{"formula": "CaAgCrCl6", "sg": "P-31c", "xc": "r2SCAN+SOC", "orbital moment of Cr for c-axis magnetisation [μ_B]": -0.019, "orbital moment μ_L of Cr with magnetisation parallel to [1 −1 0] [μ_B]": -0.018}
{"formula": "FeK2O3", "sg": "#15", "xc": "r2SCAN+SOC", "orbital magnetic moment of iron with spins along [0.60 0 1] [μ_B]": 0.003, "Fe orbital moment for magnetization along the b axis [μ_B]": 0.004}
{"formula": "ordered Zr0.5Ti1.5Mn", "sg": "#123", "xc": "r2SCAN+SOC", "orbital moment of Mn for c-axis magnetisation [μ_B]": 0.011, "orbital contribution to the Mn magnetic moment with spins oriented along the a axis [μ_B]": 0.013}
{"formula": "Mn2Ga2Sn", "sg": "C2/m", "xc": "r2SCAN+SOC", "orbital magnetic moment of manganese with spins along [0.07 0 1] [μ_B]": 0.023, "Mn orbital moment for magnetization along the b axis [μ_B]": 0.014}